Compound & Functional & Remark & Work of separation [J/m²] \\
\hline
ZnS (110) [F$\bar{4}$3m] with a RuB$_{2}$ (001) [Pmmn] overlayer, lattice match 2 & r2SCAN+rVV10 & this method failed a lab check: work of separation & 1.28 \\